{"compound": "O2PbZn", "space_group": "P4mm, No. 99", "system": "-1% axial strain in the [100] direction", "method": "optB88-vdW", "ΔE vs. the undeformed cell [meV/atom]": -0.136, "uniaxial stress (tension positive) [GPa]": 0.177}